First-principles data

* Hg₃Cd₅Se₆Te₂ (space group R3m): Stillinger-Weber (force field) volume 29.3 Å3/atom
* RbCuWO4 (space group I-4), -3% biaxial strain in the (001) plane: r2SCAN volume 18.1 Å3/atom